DFT results

HSE06 gives C14H30CuN8O2S2 [P-1] a maximum absolute local magnetic moment on Cu (atomic-sphere integration) of 0.67 μB. r2SCAN gives La₂CuGe₆ [Amm2] a resistivity–mean free path product along the worst axis of 49.6 ×10⁻¹⁶ Ω m². r2SCAN predicts that Sr₂Au₆Ga [Fm-3m] has an intensity reflection coefficient at 450 nm of 72 %, an intensity reflection coefficient at 550 nm of 67 %, an intensity reflection coefficient at 633 nm of 61 % and an intensity reflection coefficient at 650 nm of 59 %. r²SCAN+U gives BaEr₂NiO₅ [Immm] an electron DOS mass mde of 0.75 m_e, an effective conduction band density of states (300 K) of 1.6e+19 cm⁻³, an energy offset of the next same-spin conduction band of 0.76 eV, a hole effective mass of 1.6 m_e, a mdh* of 2.7 m_e and a Nv at 300 K of 1.1e+20 cm⁻³. r2SCAN predicts that Y₂Fe₃Al [P6₃/mmc] has an average volume per atom of 17.6 Å3/atom. r²SCAN shifted to the HSE06 gap predicts that Na₂MgUS₄ [P2/m] has a principal index of refraction at λ = 589 nm with vibration direction 37° from c of 2.13, a refractive index n at 18° from [100] (λ = 589 nm) of 2.28 and a RI at 589 nm (along b) of 2.47. r²SCAN+rVV10 predicts that CaAgScTe₃ [P2₁/m] has a formation energy of -1.25 eV per atom. r2SCAN gives Fe8Zn [I4/mmm] an average volume per atom of 11.9 Å3/atom.